First-principles data

formula  space group  system  functional  ΔV/V_0 [%]
Mg2Ge5ZnO8  #99  P = 1.5 GPa  r2SCAN+rVV10  -3.769
SrRuO3  P63mc  at 20 GPa  r²SCAN  -15.94
Mo3Si4C7  #160  P = 2.5 GPa  r²SCAN  -1.079
6H-Ba4Ta2O9  #176  P = 8 GPa  r²SCAN  -7.731
SrPtGa2Si  #107  P = 10 GPa  r²SCAN  -9.007
CrPd2Ag  P4/mmm  at 16 GPa  PBEsol  -7.655
Rh8Cu  #139  P = 8 GPa  r²SCAN  -2.803
MgCdPbHgSe4  #82  P = 4.5 GPa  HSE06  -8.040